Simulation summary

unsupported (101) nanosheet comprising 5 cationic layers of t-ZrO2 (P42/nmc), clean surfaces, biaxial strain ε = +3%, indices of the 3.6 × 3.6 × 5.2 Å bulk cell
functional: r2SCAN+rVV10
remark: not checked against measurements
in-plane stress along the cell's 7.41 Å edge (of the equally strained bulk crystal, positive if tensile): 8.30 GPa
in-plane stress perpendicular to the cell's 7.41 Å edge (of the equally strained bulk crystal, positive if tensile): 3.92 GPa
in-plane shear stress magnitude along the cell's 7.41 Å edge (of the equally strained bulk crystal): 0.01 GPa